MoBr4 adsorbed on Mo(321) by rev-vdW-DF2 -> nearest-neighbor distance from adsorbate Mo to surface Mo 2.44 Å, shortest interfacial Br–Mo bond, adsorbate Br to surface Mo 2.66 Å, longest intra-adsorbate Mo-Br bond length 2.83 Å